Simulation summary

* HgS (space group Pnma, No. 62), temperature: 600, bands: hse06, doping: 19: Boltzmann transport at a constant relaxation time (r²SCAN's bands fitted to HSE06's, with spin-orbit coupling) Seebeck coefficient with 10¹⁹ holes per cm³ at 600 K from the bands alone 545 μV/K, conductivity mass with 10¹⁹ holes per cm³ at 600 K 1.18 mₑ, complexity factor with 10¹⁹ holes per cm³ at 600 K 5.0, peak power factor with holes at 600 K for 10 fs 56.3 μW/(cm K²), peak power factor with holes at 600 K for 10 fs along the best axis 109.9 μW/(cm K²), ratio of the best axis's peak power factor with holes at 600 K to the worst axis's at that doping 12.5
* CdTe2 (space group Pa-3, No. 205), temperature: 600, bands: hse06, doping: 19: Boltzmann transport at a constant relaxation time (r²SCAN's bands fitted to HSE06's, with spin-orbit coupling) Seebeck coefficient with 10¹⁹ holes per cm³ at 600 K from the bands alone 391 μV/K, conductivity mass with 10¹⁹ holes per cm³ at 600 K 0.41 mₑ, complexity factor with 10¹⁹ holes per cm³ at 600 K 4.1, peak power factor with holes at 600 K for 10 fs 30.5 μW/(cm K²), peak power factor with holes at 600 K for 10 fs along the best axis 30.5 μW/(cm K²), ratio of the best axis's peak power factor with holes at 600 K to the worst axis's at that doping 1.0
* CdSb4Zn (space group P212121, No. 19), temperature: 600, bands: hse06, doping: 19: Boltzmann transport at a constant relaxation time (r²SCAN's bands fitted to HSE06's, with spin-orbit coupling) Seebeck coefficient with 10¹⁹ holes per cm³ at 600 K from the bands alone 386 μV/K, conductivity mass with 10¹⁹ holes per cm³ at 600 K 1.00 mₑ, complexity factor with 10¹⁹ holes per cm³ at 600 K 1.0, peak power factor with holes at 600 K for 10 fs 10.8 μW/(cm K²), peak power factor with holes at 600 K for 10 fs along the best axis 19.2 μW/(cm K²), ratio of the best axis's peak power factor with holes at 600 K to the worst axis's at that doping 5.5
* Ba3AsN (space group P63/mmc), temperature: 600, bands: hse06, doping: 19: Boltzmann transport at a constant relaxation time (r²SCAN's bands fitted to HSE06's, with spin-orbit coupling) Seebeck coefficient with 10¹⁹ holes per cm³ at 600 K from the bands alone 283 μV/K, conductivity mass with 10¹⁹ holes per cm³ at 600 K 0.47 mₑ, complexity factor with 10¹⁹ holes per cm³ at 600 K 0.9, peak power factor with holes at 600 K for 10 fs 10.8 μW/(cm K²), peak power factor with holes at 600 K for 10 fs along the best axis 18.4 μW/(cm K²), ratio of the best axis's peak power factor with holes at 600 K to the worst axis's at that doping 2.8
* CuAuWTe4 (space group I222), temperature: 600, bands: hse06, doping: 19: Boltzmann transport at a constant relaxation time (r²SCAN's bands fitted to HSE06's, with spin-orbit coupling) Seebeck coefficient with 10¹⁹ holes per cm³ at 600 K from the bands alone 387 μV/K, conductivity mass with 10¹⁹ holes per cm³ at 600 K 0.58 mₑ, complexity factor with 10¹⁹ holes per cm³ at 600 K 2.3, peak power factor with holes at 600 K for 10 fs 17.7 μW/(cm K²), peak power factor with holes at 600 K for 10 fs along the best axis 29.4 μW/(cm K²), ratio of the best axis's peak power factor with holes at 600 K to the worst axis's at that doping 43.4
* Sb2SnTe4 (space group R-3m, No. 166), temperature: 600, bands: hse06, doping: 19: Boltzmann transport at a constant relaxation time (r²SCAN's bands fitted to HSE06's, with spin-orbit coupling) Seebeck coefficient with 10¹⁹ holes per cm³ at 600 K from the bands alone 314 μV/K, conductivity mass with 10¹⁹ holes per cm³ at 600 K 0.18 mₑ, complexity factor with 10¹⁹ holes per cm³ at 600 K 7.5, peak power factor with holes at 600 K for 10 fs 52.4 μW/(cm K²), peak power factor with holes at 600 K for 10 fs along the best axis 56.1 μW/(cm K²), ratio of the best axis's peak power factor with holes at 600 K to the worst axis's at that doping 1.2
* CaPbSnTe3 (space group I4mm, No. 107), temperature: 600, bands: hse06, doping: 19: Boltzmann transport at a constant relaxation time (r²SCAN's bands fitted to HSE06's, with spin-orbit coupling) Seebeck coefficient with 10¹⁹ holes per cm³ at 600 K from the bands alone 345 μV/K, conductivity mass with 10¹⁹ holes per cm³ at 600 K 0.20 mₑ, complexity factor with 10¹⁹ holes per cm³ at 600 K 6.9, peak power factor with holes at 600 K for 10 fs 34.7 μW/(cm K²), peak power factor with holes at 600 K for 10 fs along the best axis 45.3 μW/(cm K²), ratio of the best axis's peak power factor with holes at 600 K to the worst axis's at that doping 3.2